Simulation summary

Q: What does HSE06 give for N on O's site in amorphous InGaZnO4 of low density (5.24 g/cm³) (mean over sites) (remark: a learned potential made the glass; not checked against measurements, and a related check on crystals missed; the RPA puts such levels lower in energy)?
A: The charge-state transition level (+/-) under the CBM is 1.07 eV.

Q: What does r²SCAN+rVV10 give for VO(OiPr)3 adsorbed on α-cristobalite SiO2(101) with 4.9 single silanols per nm² (molecular adsorption, coverage 0.61 nm⁻²)?
A: The net Bader charge of the adsorbate is 0.07 e and the change in vacuum level on adsorption is -0.58 eV.

Q: What does RPBE + a wind-force scattering model give for the exchange of a solute Rh atom with a neighboring Ru vacancy in ruthenium (P63/mmc, no. 194) (2.7 Å hop along (1, 1, 0) in fractional coordinates) (remark: the same calculation in r2SCAN missed its lab check; the calculated sign isn't robust; its sign is often wrong in transition metals)?
A: The electron-wind parameter K = ρZ_wind for I ∥ jump vector, counted negative when the wind drives the atom along the electron flow is 13 μΩ-cm.

Q: What does r²SCAN+rVV10 give for a free-standing (-111) slab of monoclinic (P21/c) HfO2 with 3 cation layers (4 H2O adsorbed on each surface per 44 Å² cell) (remark: not checked against measurements; some molecules are loosely bound and turn easily; sensitive to the arrangement of H)?
A: The average nearest-neighbour bond length in cation plane 1 starting from the higher-vacuum-level face is 2.134 Å, the average nearest-neighbour bond length in cation plane 2 starting from the higher-vacuum-level face is 2.125 Å and the average nearest-neighbour bond length in cation plane 3 starting from the higher-vacuum-level face is 2.132 Å.

Q: What does transition-state theory on HSE06-D3(BJ)//r²SCAN+rVV10 give for the reaction Mo(CO)6 → Mo(CO)5* + CO at a full inhibitor layer of 2,2,6,6-tetramethyl-3,5-heptanedione (enol) (bound by Hthd + NH2* → C11H19O2* + NH3; 1.7 per nm²) on amorphous Si3N4 with 4.3 NH2 and 4.3 NH per nm² (1.16 nm² cell, gas at 10 Pa) (remark: not checked against measurements; from a constrained structure, not a true saddle; its edge-sharing tetrahedra may be unusually reactive; one patch of a glass that a learned potential made; the final products' energy is unknown; the slab has a lower form; with estimated vibrations)?
A: The log10 of the net turnover frequency in s⁻¹ at 150 °C, neglecting competing reactions is -65.2, the log10 of the net turnover frequency in s⁻¹ at 250 °C, neglecting competing reactions is -52.8 and the log10 of the net turnover frequency in s⁻¹ at 350 °C, neglecting competing reactions is -44.3.

Q: What does HISS give for interstitial H near the interface of Al2O3 on Al0.25Ga0.75N(0001) (5.0 Å into the amorphous Al2O3 from interface 1, the Ga face, (0001), of Al0.25Ga0.75N against Al2O3, bonded to 1 O at charge +1, bonded to 2 Al at charge -1, Fermi level at the VBM of Al0.25Ga0.75N, against H2 molecules) (remark: one site in one model; the H stays a proton, with its electrons on the stack's own atoms; not checked against measurements)?
A: The formation energy, charge state 0 is 2.26 eV.

Q: What does r²SCAN-D4//ωB97X-D3(BJ) give for the splitting of a free SiH(NH2)3 molecule into neutral Si(NH2)3 and H fragments (remark: not checked against measurements)?
A: The BDE at 0 K is 3.82 eV.